Computed values

compound, theory, remark, calculated insulator gap [eV]
amorphous Y₀.₈Si₀.₂O₁.₆ in contact with GaN, dielectric-dependent PBE0, a learned potential made the glass, 6.27
amorphous Mg0.8Zr0.2O1.2 on GaN, dielectric-dependent PBE0, a learned potential made the glass, 5.90
amorphous Ti₀.₇Nb₀.₃O₂.₁₅ in contact with 4H-SiC, dielectric-dependent PBE0, a learned potential made the glass, 5.05
amorphous Sc0.9Sr0.1O1.45 on GaN, dielectric-dependent PBE0, a learned potential made the glass, 5.91